Simulation summary

MgZn3Ge4Te12 (Pm) | DFT-PBEsol | avg. distance from Mg to its 5 NNs: 2.845 Å | avg. distance from Zn to its 5 NNs: 2.824 Å
ThAl2Pt (Cmcm) | DFT (LDA) (remark: doubtful: it includes the strain energy of another functional's geometry) | heat of formation: -0.81 eV atom⁻¹